DFT results

When a substitutional Cu impurity at the B site in BN (space group F-43m, no. 216) (charge 0, spin 1, about C2v symmetry, nucleus: B with 4 N at 1.53 to 1.57 Å, 2.65 Å from the atom with the most spin, mean of 4 alike) is calculated with HSE06 (remark: in a test radical the isotropic part was over 25% off the all-electron value), the isotropic hyperfine parameter a for ¹¹B is -5.72 MHz and the axial part b of the boron-11 hyperfine tensor (where A∥ = a + 2b) is 0.98 MHz.